Computed values

formula; case; method; remark; anisotropic hyperfine constant b of ⁹³Nb (A∥ = a + 2b) [MHz]
monoclinic HfO2; sulfur on the oxygen site adjacent to niobium on the hafnium site (S_O–Nb_Hf), charge 0, spin 1/2, on the O site with 3 Hf at a mean 2.08 Å, about C1 symmetry, nucleus: Nb with 6 O at 2.09 to 2.23 Å and 1 S at 2.31 Å, part of the defect and with the most spin; r2SCAN on HSE06 geometries; "transition-metal guests' couplings missed their lab check; the orbital term is left out, and may be large; in a test radical the isotropic part was over 25% off the all-electron value"; -79.6